{"formula": "α-cristobalite SiO2(101) with 4.9 single silanols per nm²", "case": "reaction Y-O-H* + SiH(NMe2)3 → Y-O-SiH(NMe2)2* + HNMe2 (next cycle's ligand exchange; following O-H* + YCp3 → O-Y(C5H5)2* + CpH and then O-Y(C5H5)2* + H2O → O-Y(C5H5)(OH)* + CpH and then O-Y(C5H5)(OH)* + H2O → O-Y(OH)2* + CpH; the grafted Y is bonded to three O and one OH of the surface), 1.63 nm² cell", "xc": "r2SCAN+rVV10", "remark": "this method missed its lab check on barriers; a barrierless path may exist; a higher saddle may lie on the way; a surface group had already gained or lost an atom, unlike in the equation; the reference surface relaxed to a lower form; the starting fragment isn't quite the equation's", "intrinsic activation energy (adsorbed state to transition state) [eV]": 1.13, "barrier height measured from the separated reactants [eV]": -0.08, "Ea,rev (from adsorbed products) [eV]": 1.12, "largest energy rise from any state to any later state along the reaction coordinate, including product desorption [eV]": 1.13}
{"formula": "Ge(100)-(2×1), with one F on each dimer atom", "case": "etch step (*Ge)2(*GeF)GeF + Br(g) → (*Ge)2GeBrF + *GeF• (Br• breaking the Ge-Ge dimer bond), 1.28 nm² cell", "xc": "r2SCAN+rVV10", "remark": "this method missed its lab check on barriers; no saddle was found; semilocal DFT tends to lower or remove radicals' barriers", "activation energy from the initial state [eV]": 0.00}